Simulation summary

TiFeB$_{4}$ (P6/mmm) | DFT (r2SCAN) | magnetic moment 0.33 μB/atom